When a neutral Ge-on-Si antisite defect (Ge_Si) (4-fold site) in GeSi2N4 in Imma, No. 74 (28-atom cell) is calculated with DFT-PBEsol, the mean outward shift of the defect site's first shell of neighbours is 0.068 Å and the largest shift of a host atom is 0.070 Å.
We ran DFT-PBE on a neutral O monovacancy (V_O) (next to 1 Ti) in Pb2ZrTiO6 in I4mm, No. 107 (30-atom cell) and found that its mean outward shift of the defect site's first shell of neighbours is 0.150 Å and its largest shift of a host atom is 0.150 Å.
When a neutral In-on-Al antisite in ZnAlInSe4 in I-4 (35-atom cell) is calculated with DFT (r2SCAN), the mean outward shift of the defect site's first shell of neighbours is 0.186 Å and the largest shift of a host atom is 0.187 Å.
When a neutral C monovacancy (V_C) (site 2 of 2) in Nb2CN in Imma, No. 74 (32-atom cell) is calculated with DFT (r2SCAN), the mean outward shift of the defect site's first shell of neighbours is 0.021 Å and the largest shift of a host atom is 0.080 Å.
We ran DFT-PBEsol on a neutral Cu monovacancy (V_Cu) (site 2 of 4) in InCu7O4 in C2/m, No. 12 (24-atom cell) and found that its mean outward shift of the defect site's first shell of neighbours is 0.051 Å and its largest shift of a host atom is 0.119 Å.
When a neutral Pd-on-Cu antisite defect (Pd_Cu) (site 1 of 3) in PdAu4Cu3Sn4 in C2/m, No. 12 (36-atom cell) is calculated with DFT (r2SCAN), the mean outward shift of the defect site's first shell of neighbours is 0.031 Å and the largest shift of a host atom is 0.165 Å.
When a neutral Hf-on-Zr antisite defect (Hf_Zr) (site 1 of 2) in ordered Hf0.2Zr0.8N in R-3m, No. 166 (30-atom cell) is calculated with DFT-PBE, the mean outward shift of the defect site's first shell of neighbours is -0.037 Å and the largest shift of a host atom is 0.039 Å.
We ran DFT-PBEsol on a neutral Fe-on-N antisite defect (Fe_N) in ε-Fe3N (24-atom cell) and found that its mean outward shift of the defect site's first shell of neighbours is 0.300 Å and its largest shift of a host atom is 0.365 Å.
When a neutral Bi monovacancy (V_Bi) in TlBiSeTe in R3m, No. 160 (28-atom cell) is calculated with DFT-PBEsol, the mean outward shift of the defect site's first shell of neighbours is 0.115 Å and the largest shift of a host atom is 0.216 Å.
When a neutral S monovacancy (V_S) (next to 2 Mo and 1 Nb) in NbWMo2S8 in Pmm2, No. 25 (24-atom cell) is calculated with PBE+D3(BJ), the mean outward shift of the defect site's first shell of neighbours is -0.023 Å and the largest shift of a host atom is 0.055 Å.
We ran DFT-PBEsol on a neutral Hg monovacancy (V_Hg) in ordered Hg0.5Zn0.5Te in P3m1, No. 156 (36-atom cell) and found that its mean outward shift of the defect site's first shell of neighbours is -0.335 Å and its largest shift of a host atom is 0.381 Å.
We ran DFT-PBE on a neutral C monovacancy (V_C) in HfC in P6_3/mmc, No. 194 (32-atom cell) and found that its mean outward shift of the defect site's first shell of neighbours is 0.045 Å and its largest shift of a host atom is 0.096 Å.
We ran DFT (r2SCAN) on a neutral Cd monovacancy (V_Cd) (site 2 of 5) in ordered CdS0.2Te0.8 in Cm, No. 8 (30-atom cell) and found that its mean outward shift of the defect site's first shell of neighbours is 0.112 Å and its largest shift of a host atom is 0.307 Å.
When a neutral Te vacancy (site 2 of 4) in WMo3Te8 in Pmm2 (24-atom cell) is calculated with rev-vdW-DF2, the mean outward shift of the defect site's first shell of neighbours is -0.147 Å and the largest shift of a host atom is 0.191 Å.
We ran DFT (r2SCAN) on a neutral Cd monovacancy (V_Cd) in BaCd2P2 in P-3m1, No. 164 (30-atom cell) and found that its mean outward shift of the defect site's first shell of neighbours is 0.075 Å and its largest shift of a host atom is 0.196 Å.
We ran DFT (r2SCAN) on a neutral O vacancy (next to 3 Mg and 3 Zn) in Mg5Zn2O7 in C2/m (56-atom cell) and found that its mean outward shift of the defect site's first shell of neighbours is -0.058 Å and its largest shift of a host atom is 0.412 Å.
We ran DFT-PBE on a neutral Nb monovacancy (V_Nb) in ordered Ta0.25Nb0.75C in Pm-3m, No. 221 (32-atom cell) and found that its mean outward shift of the defect site's first shell of neighbours is 0.012 Å and its largest shift of a host atom is 0.066 Å.
When a neutral Al monovacancy (V_Al) in AlBN2 in P3m1, No. 156 (under -1% of biaxial strain in the (0001) plane, 36-atom cell) is calculated with DFT-PBEsol, the mean outward shift of the defect site's first shell of neighbours is -0.004 Å and the largest shift of a host atom is 0.170 Å.
When a neutral O vacancy (next to 1 Al and 1 Cu) in Cu2InAlO4 in P2/m (under -0.8% of biaxial strain in the (001) plane ({0001} on the underlying hexagonal axes), 32-atom cell) is calculated with DFT-PBE, the mean outward shift of the defect site's first shell of neighbours is -0.026 Å and the largest shift of a host atom is 0.436 Å.
When a neutral Te vacancy in BiSbSe2Te in R3m (35-atom cell) is calculated with PBE+D3(BJ), the mean outward shift of the defect site's first shell of neighbours is -0.136 Å and the largest shift of a host atom is 0.383 Å.
We ran rev-vdW-DF2 on a neutral Se-on-Bi antisite defect (Se_Bi) in SnBiSbSe4 in R3m, No. 160 (28-atom cell) and found that its mean outward shift of the defect site's first shell of neighbours is 0.002 Å and its largest shift of a host atom is 0.363 Å.
We ran rev-vdW-DF2 on a neutral Mo monovacancy (V_Mo) in ordered W0.5Mo0.5Te2 in Pmma, No. 51 (24-atom cell) and found that its mean outward shift of the defect site's first shell of neighbours is -0.085 Å and its largest shift of a host atom is 0.208 Å.
When a neutral In-on-Te antisite defect (In_Te) in InTe in I4/mcm, No. 140 (32-atom cell) is calculated with DFT-PBEsol (remark: doubtful: the result may have an error that comes from the set-up or the analysis), the mean outward shift of the defect site's first shell of neighbours is -0.242 Å.
When a neutral Ge vacancy in GeSi9 in I-4m2 (50-atom cell) is calculated with DFT-PBEsol, the mean outward shift of the defect site's first shell of neighbours is -0.405 Å and the largest shift of a host atom is 0.494 Å.
When a neutral Sb monovacancy (V_Sb) in ordered AlAs0.5Sb0.5 in P3m1, No. 156 (36-atom cell) is calculated with DFT-PBE, the mean outward shift of the defect site's first shell of neighbours is -0.173 Å and the largest shift of a host atom is 0.891 Å.
We ran DFT-PBEsol on a neutral Sn-on-Ni antisite defect (Sn_Ni) (site 2 of 2) in AgCu3Ni2Sn2 in Pm, No. 6 (32-atom cell) and found that its mean outward shift of the defect site's first shell of neighbours is 0.100 Å and its largest shift of a host atom is 0.293 Å.
We ran DFT-PBEsol on a neutral Hg-on-Te antisite defect (Hg_Te) (next to 1 Cd and 3 Hg) in ordered Cd0.5Hg0.5Te in R3m, No. 160 (28-atom cell) and found that its mean outward shift of the defect site's first shell of neighbours is 0.060 Å and its largest shift of a host atom is 0.261 Å.
When a neutral Te-on-Ge antisite defect (Te_Ge) in Sc2Ge2Te5 in P-3m1, No. 164 (36-atom cell) is calculated with rev-vdW-DF2, the mean outward shift of the defect site's first shell of neighbours is 0.147 Å and the largest shift of a host atom is 0.167 Å.
When a neutral Sn monovacancy (V_Sn) in ordered Sn0.25Si0.25Ge0.5 in R3m, No. 160 (28-atom cell) is calculated with DFT-PBE, the mean outward shift of the defect site's first shell of neighbours is -0.476 Å and the largest shift of a host atom is 0.666 Å.
We ran rev-vdW-DF2 on a neutral Mo-on-Se antisite in TaMoS3Se in P3m1 (24-atom cell) and found that its mean outward shift of the defect site's first shell of neighbours is -0.188 Å and its largest shift of a host atom is 0.241 Å.
We ran DFT-PBE on a neutral Al vacancy (next to 2 Ni, 2 Rh and 4 Ru) in Ru3Rh2NiAl6 in C2/m (24-atom cell) and found that its mean outward shift of the defect site's first shell of neighbours is -0.040 Å and its largest shift of a host atom is 0.093 Å.
We ran r2SCAN+D3(BJ) on a neutral Bi monovacancy (V_Bi) (site 3 of 3) in Bi3SbTe6 in P1, No. 1 (30-atom cell) and found that its mean outward shift of the defect site's first shell of neighbours is 0.001 Å and its largest shift of a host atom is 0.650 Å.